Computed values

- near-interface Ga_Hf in an a-HfO₂/a-InGa₃Zn₂O₈ stack, z = 1.9 Å into a-HfO₂ (z = 0 at interface 1), bonding neighbors: 6 O: r²SCAN (remark: one site in one model; shallow levels aren't counted) stable charge with the Fermi level at the VBM of amorphous InGa3Zn2O8 1 e, stable charge with the Fermi level at the CBM of amorphous InGa3Zn2O8 -1 e